Computed values

| Compound | Symmetry | System | Theory | Remark | Result |
|---|---|---|---|---|---|
| β-Si3N4 | P63/m | Ir on Si's site, net spin 1 μB at charge -2 and 0 μB at charge -3, in a metastable form at charge -2 | r2SCAN | the spin is unsure | configuration coordinate displacement ΔQ for the -2/-3 transition 5.29 amu^½ Å; max. atomic displacement, -2/-3 0.77 Å |
| monoclinic HfO2 | - | technetium substituting for hafnium, spin state with total moment 2 μB for defect charge +1 and 3 μB for defect charge 0 | HSE06 | - | configuration coordinate displacement ΔQ for the +1/0 transition 3.57 amu^½ Å; max. atomic displacement, +1/0 0.37 Å |
| α-quartz SiO2 | P3221 | interstitial Pt, net spin 1 μB at charge +1 and 0 μB at charge 0 | r2SCAN | - | configuration coordinate displacement ΔQ for the +1/0 transition 8.69 amu^½ Å; max. atomic displacement, +1/0 0.43 Å |
| 4H-carborundum | - | hydrogen interstitial defect (H_i), total magnetic moment 1 μB for q = 0 and 0 μB for q = -1, metastable configuration at q = -1 | r2SCAN | one charge is never the lowest (negative U) | configuration coordinate displacement ΔQ for the 0/-1 transition 1.05 amu^½ Å; max. atomic displacement, 0/-1 0.12 Å |
| diamond cubic Si | Fd-3m | Fe on Si's site, net spin 4 μB at charge 0 and 5 μB at charge -1 | HSE06 | the spin is unsure | configuration coordinate displacement ΔQ for the 0/-1 transition 1.35 amu^½ Å; max. atomic displacement, 0/-1 0.08 Å |